At the rev-vdW-DF2 level, orthorhombic CuNCO (Cmcm) (remark: without LO-TO splitting) shows a highest zone-center phonon of 2132 cm-1. At the PBEsol level, cubic NiIr7 intermetallic (Fm-3m) (remark: without LO-TO splitting) shows a highest zone-center phonon of 218 cm-1. At the r2SCAN level, monoclinic ordered InSb0.75P0.25 (Cm) (uniaxial [001] strain of +1%) (remark: without LO-TO splitting) shows a highest zone-center phonon of 281 cm-1. At the r2SCAN+D3(BJ) level, trigonal cadmium gallium sulfide (Cd2Ga2S5) (P-3m1) (remark: without LO-TO splitting) shows a highest zone-center phonon of 456 cm-1. According to PET-OMAD-S+D3(BJ) (machine-learned potential), CaMgTe2 (Cmcm) (remark: without LO-TO splitting) has a highest zone-center phonon of 285 cm-1. At the WC level, cubic BaSrCuAg intermetallic (F-43m) (remark: without LO-TO splitting) shows a highest zone-center phonon of 115 cm-1. At the SevenNet-0 (machine-learned potential) level, rhombohedral Pb3Sn2S2Se3 (R3m) (-1.5% (11-20) biaxial strain) (remark: without LO-TO splitting) shows a highest zone-center phonon of 200 cm-1. According to r2SCAN, trigonal yttrium scandium silver germanide (YScAg2Ge2) (P3m1) (remark: without LO-TO splitting) has a highest zone-center phonon of 228 cm-1. According to PBEsol, orthorhombic Zr2Co2Ag intermetallic (Immm) (lattice fixed to that of Zr2Co2Cu) (remark: without LO-TO splitting) has a highest zone-center phonon of 333 cm-1. According to PBEsol, Zr6PdSb (Pm-3) (remark: without LO-TO splitting) has a highest zone-center phonon of 254 cm-1. At the PBEsol level, monoclinic ordered Cs0.5Rb0.5AuBrF2 (Cm) (lattice fixed to that of CsRbAu2Cl2F4) (remark: without LO-TO splitting) shows a highest zone-center phonon of 576 cm-1. According to PBEsol, tetragonal Ba2RuRhSn2 intermetallic (P-4m2) (lattice fixed to that of Ba2RuRhGe2) (remark: without LO-TO splitting) has a highest zone-center phonon of 239 cm-1.